CsInCl4 (space group Pnma) by r²SCAN+rVV10 -> density 3.18 g/cm³, energy above competing phases 62 meV/atom, cohesive energy 3.22 eV/atom
NaNbTeS (space group P63mc) by DFT (r2SCAN) -> energy of formation -1.04 eV/atom
Au2Pd4YCa (space group I4/mmm, tetragonal) by DFT (r2SCAN) -> energy of formation -0.78 eV/atom
YSeO3F (space group P21/m, monoclinic) by hybrid DFT (HSE06) -> static permittivity 7.4